Task: estimate the r2SCAN meta-GGA result for O13P4Pb3 in P1, triclinic.
Answer: net magnetic moment μ 0.00 μB per atom

Q: What does r2SCAN meta-GGA give for C7PbSnTa6Zr3 in P3m1, trigonal (remark: the magnetic order is undecided)?
A: The net magnetic moment μ is 0.02 μB per atom.